Within r²SCAN with HSE06 band edges, antisite Nb on the Mg sublattice (Nb_Mg) in Nb₂Mg₃O₈ (space group Cmce, No. 64) (4a position (0, 0, 0), optimal growth conditions for forming this defect) is found to have an energy of formation for net charge +3 with the electron chemical potential at the VBM of -8.07 eV, an energy of formation for net charge +2 with the electron chemical potential at the VBM of -5.60 eV, an energy of formation for net charge +1 with the electron chemical potential at the VBM of -2.15 eV, an energy of formation for net charge 0 with the electron chemical potential at the VBM of 2.31 eV, an energy of formation for net charge -1 with the electron chemical potential at the VBM of 7.47 eV and an energy of formation for net charge -2 with the electron chemical potential at the VBM of 12.76 eV.

O-site S (S_O) in sinoite (Si₂ON₂) (under the most favorable growth conditions for the defect) was studied in r²SCAN with HSE06 band edges, where its energy of formation for net charge +2 with the electron chemical potential at the VBM equals 0.60 eV, its energy of formation for net charge +1 with the electron chemical potential at the VBM equals -0.21 eV and its energy of formation for net charge 0 with the electron chemical potential at the VBM equals 0.62 eV.

Within r²SCAN with HSE06 band edges, N-site O (O_N) in Cs₂PdN₁₂ (space group P2₁/c, No. 14) (4e (0.23, 0.52, 0.08), μ_i from equilibrium with the host's decomposition phases) is found to have an energy of formation for net charge +1 with the electron chemical potential at the VBM of -0.35 eV.

Antisite Sn on the Ba sublattice (Sn_Ba) in benitoite-type SnBaSi₃O₉ (under the most favorable growth conditions for the defect) was studied in r²SCAN with HSE06 band edges (remark: further charges may be stable), where its energy of formation for net charge 0 with the electron chemical potential at the VBM equals 1.07 eV.